DFT results

compound  system  method  remark  Hirshfeld charge Q_Hirsh (reacting H, TS) [e]  Hirshfeld charge Q_Hirsh (reacting Zr, TS) [e]  Hirshfeld charge Q_Hirsh (reacting N, TS) [e]  top of the slab's occupied states referenced to vacuum after the step once any gaseous product has left [eV]  post-reaction slab LUMO (vs. vacuum, any volatile product removed) [eV]
α-cristobalite SiO2(101) with a single-silanol density of 4.9 nm⁻²  reaction Mg-O-H* + Zr(NMe2)4 → Mg-O-Zr(NMe2)3* + HNMe2 (next cycle's ligand exchange; following O-H* + MgCp2 → O-Mg(C5H5)* + CpH and then O-Mg(C5H5)* + H2O → O-Mg(OH)* + CpH; the grafted Mg is bonded to two O and one OH of the surface), in-plane supercell area of 1.63 nm²  r²SCAN+rVV10  the starting surface has a lower form  0.07  0.96  -0.23  -5.07  -0.97